Computed values

transition-state theory on ωB97M-V//r2SCAN+rVV10 predicts that the reaction C3H9Si* + H2 → C3H10Si + H* at a full inhibitor layer of (dimethylamino)trimethylsilane (bound by SiMe3(NMe2) + H* → SiC3H9* + C2H7N; 3.9 per nm²) on amorphous Ta2O5 with 4.7 OH per nm² (1.27 nm² cell, gas at 10 Pa) (remark: r2SCAN+rVV10 missed its lab check on layers' densities and losses; one patch of a glass that a learned potential made; the loss may only thin the layer; the slab has a lower form; with estimated vibrations) has a log₁₀ of the net reaction rate per surface site (s⁻¹) at 150 °C, side reactions ignored of -26.8, a log₁₀ of the net reaction rate per surface site (s⁻¹) at 250 °C, side reactions ignored of -21.2, a log₁₀ of the net reaction rate per surface site (s⁻¹) at 350 °C, side reactions ignored of -17.4 and a log₁₀ of the net reaction rate per surface site (s⁻¹) at 450 °C, side reactions ignored of -14.7.
transition-state theory on optB88-vdW//r2SCAN+rVV10 gives the reaction Ru(EtCp)(dmpd) → Ru(EtCp)* + dmpd* (Ru(EtCp)(dmpd) = (2,4-dimethylpentadienyl)(ethylcyclopentadienyl)ruthenium) at a full inhibitor layer of 3-hexyne (bound by hexyne → C6H9* + ½ H2; 2.8 per nm²) on clean TiN(100) surface (1.78 nm² supercell, gas pressure 10 Pa) (remark: not checked against measurements; from a constrained structure, not a true saddle; the final products' energy is unknown; with estimated vibrations) a log₁₀ of the net reaction rate per surface site (s⁻¹) at 150 °C, side reactions ignored of -53.4, a log₁₀ of the net reaction rate per surface site (s⁻¹) at 250 °C, side reactions ignored of -43.5 and a log₁₀ of the net reaction rate per surface site (s⁻¹) at 350 °C, side reactions ignored of -36.7.
transition-state theory on optB88-vdW//r2SCAN+rVV10 predicts that the reaction Ru(dmbd)(CO)3 → C9H9O3Ru* + H* (by C-H scission; Ru(dmbd)(CO)3 = tricarbonyl(2,3-dimethylbutadiene)ruthenium) at a full inhibitor layer of acetylacetone (enol) (bound by Hacac → C5H7O2* + ½ H2; 2.5 per nm²) on clean Ru(0001) surface (1.57 nm² supercell, gas pressure 10 Pa) (remark: not checked against measurements; a product has no bond to the surface, and might desorb; an unconfirmed saddle; assumes that the H is carried off; its electronic state is in doubt; with estimated vibrations) has a log₁₀ of the net reaction rate per surface site (s⁻¹) at 150 °C, side reactions ignored of -14.7, a log₁₀ of the net reaction rate per surface site (s⁻¹) at 250 °C, side reactions ignored of -12.5 and a log₁₀ of the net reaction rate per surface site (s⁻¹) at 350 °C, side reactions ignored of -10.9.
transition-state theory on HSE06-D3(BJ)//r2SCAN+rVV10 gives the reaction O-H* + HfI4 → O-HfI3* + HI at a full inhibitor layer of aniline (bound by aniline + OH* → C6H6N* + H2O; 4.2 per nm²), less one molecule per cell, on non-crystalline HfO2 with 6.7 surface OH groups per square nanometer (1.19 nm² supercell, gas pressure 10 Pa) (remark: not checked against measurements; one patch of a glass that a learned potential made; with estimated vibrations) a log₁₀ of the net reaction rate per surface site (s⁻¹) at 150 °C, side reactions ignored of 2.7, a log₁₀ of the net reaction rate per surface site (s⁻¹) at 250 °C, side reactions ignored of 1.9 and a log₁₀ of the net reaction rate per surface site (s⁻¹) at 350 °C, side reactions ignored of 1.3.
transition-state theory on r2SCAN+rVV10 gives the reaction N-H* + Ru(tmm)(CO)3 → N-Ru(CO)3(tmm·H)* (Ru(tmm)(CO)3 = tricarbonyl(trimethylenemethane)ruthenium) at a full inhibitor layer of butanal (bound by butanal → C4H8O*; 0.9 per nm²) on amorphous Si3N4 film surface with NH2 and NH site densities of 4.3 and 4.3 nm⁻², respectively (1.16 nm² supercell, gas pressure 10 Pa) (remark: not checked against measurements; from a constrained structure, not a true saddle; its edge-sharing tetrahedra may be unusually reactive; one patch of a glass that a learned potential made; the product can fall back, so it assumes a further step that takes 1 s; the slab has a lower form; the true top may be higher; with estimated vibrations) a log₁₀ of the net reaction rate per surface site (s⁻¹) at 150 °C, side reactions ignored of -9.9, a log₁₀ of the net reaction rate per surface site (s⁻¹) at 250 °C, side reactions ignored of -10.6 and a log₁₀ of the net reaction rate per surface site (s⁻¹) at 350 °C, side reactions ignored of -11.1.
transition-state theory on rev-vdW-DF2//r2SCAN+rVV10 gives the reaction [S]* + HfCl4 → Cl* + [S]HfCl3* at a full inhibitor layer of butanethiol (bound by BuSH → C4H9* + S* + ½ H2; 2.7 per nm²) on clean W(110) surface (1.48 nm² supercell, gas pressure 10 Pa) (remark: not checked against measurements; an unconfirmed saddle; the product can fall back, so it assumes a further step that takes 1 s; the top may be a constrained point on the way into the layer; with estimated vibrations) a log₁₀ of the net reaction rate per surface site (s⁻¹) at 150 °C, side reactions ignored of -8.9, a log₁₀ of the net reaction rate per surface site (s⁻¹) at 250 °C, side reactions ignored of -9.9 and a log₁₀ of the net reaction rate per surface site (s⁻¹) at 350 °C, side reactions ignored of -10.5.
transition-state theory on HSE06-D3(BJ)//r2SCAN+rVV10 gives the reaction Ru(tmm)(CO)3 → Ru(tmm)(CO)2* + CO (Ru(tmm)(CO)3 = tricarbonyl(trimethylenemethane)ruthenium) at a full inhibitor layer of methanesulfonic acid (bound by MeSO3H + OH* → CH3SO3* + H2O; 3.4 per nm²), less one molecule per cell, on amorphous SiO2 with 4.1 OH per nm² (1.45 nm² cell, gas at 10 Pa) (remark: not checked against measurements; a product has no bond to the surface, and might desorb; one patch of a glass that a learned potential made; the slab has a lower form; with estimated vibrations) a log₁₀ of the net reaction rate per surface site (s⁻¹) at 150 °C, side reactions ignored of -14.8, a log₁₀ of the net reaction rate per surface site (s⁻¹) at 250 °C, side reactions ignored of -12.2 and a log₁₀ of the net reaction rate per surface site (s⁻¹) at 350 °C, side reactions ignored of -10.5.
transition-state theory on rev-vdW-DF2//r2SCAN+rVV10 predicts that the reaction O-H* + Ru(C6H6)(chd) → O-Ru(C6H6)(chd·H)* (Ru(C6H6)(chd) = (benzene)(1,3-cyclohexadiene)ruthenium) on amorphous MoO3 surface bearing 4.1 OH groups per square nanometer, a model of the native oxide on Mo metal (1.46 nm² supercell, gas pressure 10 Pa) (remark: this method missed its lab check on sticking probabilities; a lower path may exist; from a constrained structure, not a true saddle; its electronic state is in doubt; one patch of a glass that a learned potential made; the product can fall back, so it assumes a further step that takes 1 s; with estimated vibrations) has a log₁₀ of the net reaction rate per surface site (s⁻¹) at 150 °C, side reactions ignored of -4.8, a log₁₀ of the net reaction rate per surface site (s⁻¹) at 250 °C, side reactions ignored of -3.3, a log₁₀ of the net reaction rate per surface site (s⁻¹) at 350 °C, side reactions ignored of -4.2 and a log₁₀ of the net reaction rate per surface site (s⁻¹) at 450 °C, side reactions ignored of -5.7.